Q: What does r2SCAN+rVV10 give for La2Te in I4/mmm?
A: The G-modulus is 29 GPa and the elastic modulus is 74 GPa.

Task: estimate the r²SCAN result for Zr2CoCuGe2 in No. 26.
Answer: G-modulus 81 GPa and elastic modulus 205 GPa

Task: estimate the r²SCAN result for Ni5Cu3 in R-3m.
Answer: G-modulus 85 GPa and elastic modulus 222 GPa

Q: What does r2SCAN+U give for ZnMnSi2O6 in No. 15?
A: The G-modulus is 55 GPa and the elastic modulus is 140 GPa.

Task: estimate the r2SCAN+rVV10 result for Ca2Si5N8 in No. 9.
Answer: G-modulus 97 GPa and elastic modulus 245 GPa

Task: estimate the r²SCAN result for Ba3Nb4O13 in No. 15.
Answer: G-modulus 12 GPa and elastic modulus 32 GPa

Q: What does r2SCAN+D4 give for yttrium tritelluride (YTe3) in No. 63?
A: The G-modulus is 23 GPa and the elastic modulus is 59 GPa.

Q: What does r²SCAN give for Sr3IrO6 in No. 14?
A: The G-modulus is 48 GPa and the elastic modulus is 126 GPa.

Task: estimate the r²SCAN result for GeSb4Se4 in No. 164.
Answer: G-modulus 14 GPa and elastic modulus 35 GPa

Task: estimate the r2SCAN+rVV10 result for ordered Mg0.5Zn0.5SiP2 in No. 82.
Answer: G-modulus 46 GPa and elastic modulus 118 GPa

Q: What does r²SCAN give for Mn5Ir in Cmmm?
A: The G-modulus is 78 GPa and the elastic modulus is 188 GPa.

Q: What does r2SCAN+rVV10 give for Ag8Sn3WTe4S8 in Cm?
A: The G-modulus is 12 GPa and the elastic modulus is 33 GPa.

Task: estimate the r²SCAN result for Ca3Mg5Si8O24 in No. 1.
Answer: G-modulus 69 GPa and elastic modulus 171 GPa

Q: What does DFT-LDA give for Ta5Ge3B in No. 193?
A: The G-modulus is 130 GPa and the elastic modulus is 329 GPa.

Task: estimate the r²SCAN result for Sr2Pd3 in P63/mmc.
Answer: G-modulus 18 GPa and elastic modulus 50 GPa

Task: estimate the r²SCAN result for LaRhTeO6 in No. 163.
Answer: G-modulus 54 GPa and elastic modulus 144 GPa

Q: What does r²SCAN give for olivine-type Ca2SnS4?
A: The G-modulus is 19 GPa and the elastic modulus is 49 GPa.

Task: estimate the r²SCAN result for Ti4SnN3 in No. 194.
Answer: G-modulus 125 GPa and elastic modulus 313 GPa

Q: What does r²SCAN give for thallium(I) arsenate (Tl3AsO4) in No. 173?
A: The G-modulus is 9 GPa and the elastic modulus is 21 GPa.

Q: What does r²SCAN give for RuPt8Ga7Sn8 in No. 216?
A: The G-modulus is 26 GPa and the elastic modulus is 73 GPa.

Task: estimate the r²SCAN result for double perovskite Sr2YSbO6.
Answer: G-modulus 78 GPa and elastic modulus 198 GPa

Task: estimate the r²SCAN result for Mo2NiP in No. 12.
Answer: G-modulus 100 GPa and elastic modulus 266 GPa

Task: estimate the r2SCAN+rVV10 result for Rh2BiSb in No. 187.
Answer: G-modulus 53 GPa and elastic modulus 143 GPa

Q: What does r2SCAN+rVV10 give for Li2SnI6 in No. 163?
A: The G-modulus is 9 GPa and the elastic modulus is 24 GPa.